DFT results

With MACE-MPA-0+D3(BJ) (machine-learned potential), we obtain for Cs2MgBrCl3 in Immm a volume per atom of 33.0 Å^3/atom.
Calculations on Sr2Ir3PtGa4 in P-4m2 with BLYP yield a D(E) averaged from about 0.4 eV below to about 0.4 eV above EF of 0.381 states/eV per atom.
With DFT-HSE06, we obtain for the (100) surface of Ta2Ru5As in Pbam (13.5 Å thick layer) a D(E) averaged from about 0.2 eV below to about 0.2 eV above EF of 0.340 states/eV per atom.
Calculations on Sc3Zr3MnSb2 in P-62m with TM yield a calculated VBM–CBM gap of 0.00 eV.
Calculations on the (10-11) surface of AgAsO3 in R-3 (12.4 Å film) with MACE-MPA-0+D3(BJ) (machine-learned potential) yield a specific surface energy of 0.65 J m⁻².
With EAM (force field), we obtain for CuAl5 in Pmmm a B0 of 123 GPa.
Calculations on the (11-20) surface of CaLa2Ir in R-3m (8.3 Å thick layer) with HSE12+SOC yield a D(E) averaged from about 0.2 eV below to about 0.2 eV above EF of 0.726 states/eV per atom.
With DFT-HSE06, we obtain for the (110) surface of HfTaC2 in P4/nmm (9.0 Å film) a calculated VBM–CBM gap of 0.00 eV.